First-principles data

Compound & Symmetry & Case & Functional & Specific surface energy [J/m2] \\
\hline
Cd4ZnS5 & R3m & (11-20) surface, 4.0 Å film & PBEsol & 0.35 \\